First-principles data

Crystal	Space group	Functional	Work function [eV]
Sc4TaN5(10-12)	P6_3/mmc	r²SCAN	3.36
Ta4Nb4Ru(332)	I4/mmm	r²SCAN+rVV10	3.93